HSE06 on r2SCAN geometries predicts that an O atom (bonded to 2 In and 1 Ga; 3.79 Å from the defect) at an O vacancy (charge +2; the missing O was bonded to 2 In and 1 Zn; nearest metals In at 2.0 Å, In at 2.1 Å, Zn at 2.8 Å, Zn at 3.5 Å and Ga at 3.6 Å) in amorphous form of InGaZnO4 (remark: such values missed their lab check; a learned potential made the glass; includes a lasting rearrangement of the glass) has a ¹⁷O quadrupolar coupling constant C_Q of 4.75 MHz.